Computed values

Nb6NiAu [Pm-3, no. 200] / PBEsol / lowest optical phonon at the zone centre (negative if imaginary): 91.75 cm⁻¹
CaNi2Ga [P6_3/mmc, no. 194] / HSE06 / lowest optical phonon at the zone centre (negative if imaginary): 44.23 cm⁻¹
AcInOSe2 [P4/nmm] / PBEsol / lowest optical phonon at the zone centre (negative if imaginary): -58.91 cm⁻¹
ZnNbF6 [Fm-3m, no. 225] / PET-MAD-S 1.6 (machine-learned potential) / lowest optical phonon at the zone centre (negative if imaginary): -59.48 cm⁻¹
TaMoW2Co8 [P3m1] / PBEsol / lowest optical phonon at the zone centre (negative if imaginary): 63.30 cm⁻¹
La2AgPtGa4Al8 [I4/mmm, no. 139] / PET-OMat-S (machine-learned potential) / lowest optical phonon at the zone centre (negative if imaginary): 54.73 cm⁻¹
C4H5BrIN3 [P-1] / PET-MAD-S 1.6+D3(BJ) (machine-learned potential) / lowest optical phonon at the zone centre (negative if imaginary): 40.03 cm⁻¹
Pd5Co2Sn [I4/mmm, no. 139] / MACE-MPA-0 (machine-learned potential) / lowest optical phonon at the zone centre (negative if imaginary): 80.56 cm⁻¹